Calculated properties

According to PBEsol ΔSCF on r²SCAN+rVV10 geometries, a surface Ni atom (bonded to 4 Si, and to C and Ni of the adsorbate; 0.3 Å above the adsorbate-free surface's top heavy atom) beside intact adsorbed Ni(CO)4 on bare NiSi(010), in the setting Pnma, whose b is the shortest axis (coverage 0.89 per nm²) (remark: its lab check passed, but had no case like this; the thin slab distorts; the surface is metastable, as it has a lower form; partly dissociated, with a bond stretched by over 18%; at best metastable, as a reacted form is lower) has a core-level Ni 2p3/2 binding-energy shift (relative to the substrate's own line) of 0.05 eV.